When a chlorine-for-oxygen substitution in benitoite-type KMgO9P3 (12l site at (0.07, 0.41, 0.12), under the defect's most favorable growth conditions) is calculated with r2SCAN with HSE06 band edges, the formation energy with Fermi level in mid gap is 1.85 eV.
When a neutral oxygen-site vacancy in monoclinic BiCa2O6Sc [P21/c, no. 14] (Wyckoff position 4e at (0.36, 0.2, 0.06), O-rich limit) is calculated with r2SCAN, the unrelaxed formation energy is 4.25 eV and the change of net moment is 0.0 μB.